Computed values

PBE0 predicts that Cs2BeTiO4 (F-43m) has a formation energy from the elements of -2.52 eV atom⁻¹.